Computed values

formula, system, theory, remark, result
amorphous Ga-Zn oxide (Ga:Zn = 1:5), "O atom (of a hydroxyl; neighbours Zn at 2.02 Å (which has 4 O), Zn at 2.11 Å (5 O), Zn at 2.12 Å (4 O); H at 0.968 Å; 0.97 Å from the defect) at interstitial H (charge +1; as a hydroxyl; nearest metals Zn at 2.3 Å, Zn at 2.4 Å, Zn at 2.5 Å, Zn at 2.7 Å and Zn at 2.7 Å), 1 eV broadening, energy scale calibrated to ZnO's measured peak", LAK with a full core hole on r2SCAN geometries, not checked against measurements; a learned potential made the glass; includes a lasting rearrangement of the glass, peak cross-section of the O K-edge absorption (1st of 2 peaks) 1.45 Mb; peak cross-section of the O K-edge absorption (2nd of 2 peaks) 0.66 Mb
a-InGaZnO (In:Ga:Zn = 2:1:2), "O atom (of a hydroxyl; neighbours Zn at 1.96 Å (which has 4 O), Zn at 2.01 Å (4 O), In at 2.28 Å (6 O); H at 0.981 Å; 0.98 Å from the defect) at interstitial H (charge +1; as a hydroxyl; nearest metals Zn at 2.5 Å, Zn at 2.5 Å, Ga at 2.5 Å, In at 2.7 Å and In at 3.2 Å), 1 eV smearing, energy calibration from the experimental ZnO peak position", LAK with a full core hole on r2SCAN geometries, not checked against measurements; a learned potential made the glass, peak cross-section of the O K-edge absorption (the only peak) 1.62 Mb
amorphous In-Ga-Zn oxide (In:Ga:Zn = 3:1:1), "O atom (neighbours In at 2.05 Å (which has 6 O), In at 2.05 Å (6 O), In at 2.11 Å (6 O)), defect-free, quenched sample 7, 1 eV broadening, energy scale calibrated to ZnO's measured peak", r2SCAN with half a core hole, not checked against measurements; a learned potential made the glass, peak cross-section of the O K-edge absorption (1st of 2 peaks) 1.09 Mb; peak cross-section of the O K-edge absorption (2nd of 2 peaks) 0.85 Mb
a-InGaZnO4 model prepared by cooling at 3 K/ps, "O atom (neighbours Ga at 1.86 Å (which has 5 O), In at 2.10 Å (5 O), In at 2.10 Å (5 O); 2.57 Å from the defect) at an O vacancy (charge 0; the missing O was bonded to 3 In and 1 Zn; nearest metals In at 1.4 Å, In at 2.0 Å, In at 2.7 Å, Zn at 2.7 Å and Ga at 3.1 Å), 1 eV smearing, energy calibration from the experimental ZnO peak position", LAK with a full core hole on r2SCAN geometries, not checked against measurements; a learned potential made the glass; it may ionize in a larger cell, peak cross-section of the O K-edge absorption (1st of 3 peaks) 0.68 Mb; peak cross-section of the O K-edge absorption (2nd of 3 peaks) 0.74 Mb; peak cross-section of the O K-edge absorption (3rd of 3 peaks) 0.73 Mb
a-InGaZnO (In:Ga:Zn = 1:1:2), "O atom (of a hydroxyl; neighbours Zn at 1.90 Å (which has 4 O), Zn at 2.06 Å (4 O), In at 2.32 Å (6 O); H at 1.008 Å; 1.01 Å from the defect) at interstitial H (charge +1; as a hydroxyl; nearest metals Zn at 2.4 Å, Zn at 2.6 Å, Zn at 2.8 Å, Ga at 2.9 Å and In at 3.0 Å), 1 eV smearing, energy calibration from the experimental ZnO peak position", r2SCAN with half a core hole, not checked against measurements; a learned potential made the glass; includes a lasting rearrangement of the glass, peak cross-section of the O K-edge absorption (1st of 5 peaks) 0.93 Mb; peak cross-section of the O K-edge absorption (2nd of 5 peaks) 1.00 Mb; peak cross-section of the O K-edge absorption (3rd of 5 peaks) 1.18 Mb; peak cross-section of the O K-edge absorption (4th of 5 peaks) 1.15 Mb; peak cross-section of the O K-edge absorption (5th of 5 peaks) 0.55 Mb
a-InGaZnO (In:Ga:Zn = 2:1:1), "mean spectrum of 8 random O atoms, defect-free quenched configuration #6, spectral broadening 1 eV, measured ZnO peak used as the energy calibration standard", LAK with a full core hole on r2SCAN geometries, not checked against measurements; a learned potential made the glass, peak cross-section of the O K-edge absorption (1st of 2 peaks) 0.98 Mb; peak cross-section of the O K-edge absorption (2nd of 2 peaks) 0.72 Mb
amorphous In-Ga-Zn oxide (In:Ga:Zn = 3:2:1), "O atom (neighbours Ga at 1.86 Å (which has 4 O), In at 2.14 Å (5 O), In at 2.17 Å (5 O); 2.06 Å from the defect) at an O vacancy (charge +2; the missing O was bonded to 3 In; nearest metals In at 2.0 Å, In at 2.3 Å, In at 2.4 Å, Ga at 3.1 Å and Ga at 3.4 Å), 1 eV broadening, energy scale calibrated to ZnO's measured peak", r2SCAN with a full core hole, not checked against measurements; a learned potential made the glass, peak cross-section of the O K-edge absorption (1st of 3 peaks) 1.02 Mb; peak cross-section of the O K-edge absorption (2nd of 3 peaks) 0.63 Mb; peak cross-section of the O K-edge absorption (3rd of 3 peaks) 0.42 Mb
amorphous Ga-Zn oxide (Ga:Zn = 2:1), "O atom (neighbours Ga at 1.83 Å (which has 4 O), Ga at 1.85 Å (4 O), Zn at 1.97 Å (4 O); 3.06 Å from the defect) at an O vacancy (charge +2; the missing O was bonded to 3 Ga; nearest metals Ga at 2.7 Å, Ga at 2.7 Å, Ga at 3.3 Å, Zn at 3.3 Å and Ga at 3.3 Å), 1 eV broadening, energy scale calibrated to ZnO's measured peak", LAK with a full core hole on r2SCAN geometries, not checked against measurements; a learned potential made the glass, peak cross-section of the O K-edge absorption (1st of 3 peaks) 1.15 Mb; peak cross-section of the O K-edge absorption (2nd of 3 peaks) 0.40 Mb; peak cross-section of the O K-edge absorption (3rd of 3 peaks) 0.41 Mb
"indium zinc oxide (amorphous, 2 In per 1 Zn)", "O atom (neighbours Zn at 1.88 Å (which has 4 O), Zn at 2.01 Å (5 O), In at 2.12 Å (6 O); 2.95 Å from the defect) at an O vacancy (charge +2; the missing O was bonded to 2 In and 1 Zn; nearest metals In at 2.1 Å, Zn at 2.4 Å, In at 3.0 Å, Zn at 3.0 Å and In at 3.2 Å), 1 eV smearing, energy calibration from the experimental ZnO peak position", LAK with a full core hole on r2SCAN geometries, not checked against measurements; a learned potential made the glass; includes a lasting rearrangement of the glass, peak cross-section of the O K-edge absorption (1st of 3 peaks) 0.94 Mb; peak cross-section of the O K-edge absorption (2nd of 3 peaks) 0.50 Mb; peak cross-section of the O K-edge absorption (3rd of 3 peaks) 0.48 Mb
"gallium zinc oxide (amorphous, 1 Ga per 1 Zn)", "O atom (neighbours Ga at 1.79 Å (which has 4 O), Zn at 1.96 Å (4 O), Zn at 1.99 Å (4 O)), defect-free quenched configuration #4, spectral broadening 1 eV, measured ZnO peak used as the energy calibration standard", LAK with a full core hole on r2SCAN geometries, not checked against measurements; a learned potential made the glass, peak cross-section of the O K-edge absorption (1st of 4 peaks) 0.97 Mb; peak cross-section of the O K-edge absorption (2nd of 4 peaks) 0.89 Mb; peak cross-section of the O K-edge absorption (3rd of 4 peaks) 0.41 Mb; peak cross-section of the O K-edge absorption (4th of 4 peaks) 0.38 Mb
amorphous In-Ga-Zn oxide (In:Ga:Zn = 2:3:1), "O atom (neighbours Ga at 1.83 Å (which has 4 O), Ga at 1.85 Å (4 O), In at 2.19 Å (6 O)), defect-free, quenched sample 1, 1 eV broadening, energy scale calibrated to ZnO's measured peak", LAK with a full core hole on r2SCAN geometries, not checked against measurements; a learned potential made the glass, peak cross-section of the O K-edge absorption (the only peak) 1.17 Mb
"indium gallium oxide (amorphous, 2 In per 1 Ga)", "O atom (neighbours Ga at 2.04 Å (which has 5 O), In at 2.25 Å (6 O), In at 2.28 Å (6 O), In at 2.32 Å (6 O)), defect-free quenched configuration #6, spectral broadening 1 eV, measured ZnO peak used as the energy calibration standard", r2SCAN with half a core hole, not checked against measurements; a learned potential made the glass, peak cross-section of the O K-edge absorption (1st of 2 peaks) 1.17 Mb; peak cross-section of the O K-edge absorption (2nd of 2 peaks) 0.99 Mb
a-InGaZnO (In:Ga:Zn = 4:2:3), "O atom (neighbours Zn at 1.87 Å (which has 4 O), In at 2.04 Å (5 O), In at 2.12 Å (5 O)), defect-free quenched configuration #6, spectral broadening 1 eV, measured ZnO peak used as the energy calibration standard", r2SCAN with half a core hole, not checked against measurements; a learned potential made the glass, peak cross-section of the O K-edge absorption (1st of 3 peaks) 0.93 Mb; peak cross-section of the O K-edge absorption (2nd of 3 peaks) 0.93 Mb; peak cross-section of the O K-edge absorption (3rd of 3 peaks) 0.57 Mb
"gallium zinc oxide (amorphous, 1 Ga per 2 Zn)", "O atom (neighbours Zn at 1.95 Å (which has 4 O), Zn at 1.95 Å (4 O), Zn at 1.99 Å (3 O), Zn at 2.06 Å (4 O); 2.98 Å from the defect) at an O vacancy (charge 0; the missing O was bonded to 1 Ga and 2 Zn; nearest metals Zn at 1.3 Å, Ga at 1.6 Å, Zn at 1.7 Å, Zn at 3.4 Å and Ga at 3.5 Å), 1 eV smearing, energy calibration from the experimental ZnO peak position", r2SCAN with a full core hole, not checked against measurements; a learned potential made the glass, peak cross-section of the O K-edge absorption (1st of 3 peaks) 0.90 Mb; peak cross-section of the O K-edge absorption (2nd of 3 peaks) 0.72 Mb; peak cross-section of the O K-edge absorption (3rd of 3 peaks) 0.62 Mb
"indium zinc oxide (amorphous, 5 In per 1 Zn)", "O atom (neighbours Zn at 1.94 Å (which has 4 O), In at 2.10 Å (6 O), In at 2.29 Å (5 O), In at 2.34 Å (5 O)), quench 7, defect-free, rearranged to lower energy, 1 eV broadening, energies calibrated to expt. ZnO peak", r2SCAN with half a core hole, not checked against measurements; a learned potential made the glass, peak cross-section of the O K-edge absorption (1st of 3 peaks) 1.05 Mb; peak cross-section of the O K-edge absorption (2nd of 3 peaks) 0.83 Mb; peak cross-section of the O K-edge absorption (3rd of 3 peaks) 0.85 Mb